DFT results

compound; symmetry; method; remark; result
RuAgF₆; P4₂/mcm, #132; r2SCAN+rVV10; the magnetic order is undecided; "maximum local moment m_max 1.60 μB; spontaneous magnetization 0.00 T; ferromagnetic stabilization energy relative to the lowest competing magnetic order 0.0 meV per magnetic atom"
Rh₄CaNa; F-43m, #216; r²SCAN; -; "maximum local moment m_max 0.34 μB; spontaneous magnetization 0.14 T; abs(P(E_F)) 17 %; ferromagnetic stabilization energy relative to the lowest competing magnetic order 14 meV per magnetic atom"
LuUO4; I4/mcm; r²SCAN; the magnetic order is undecided; "maximum local moment m_max 0.89 μB; spontaneous magnetization 0.16 T; ferromagnetic stabilization energy relative to the lowest competing magnetic order 0.0 meV per magnetic atom"
MnO₃H₃; Cc, #9; r2SCAN+rVV10; -; "maximum local moment m_max 3.36 μB; spontaneous magnetization 0.87 T; abs(P(E_F)) 100 %; ferromagnetic stabilization energy relative to the lowest competing magnetic order 13 meV per magnetic atom"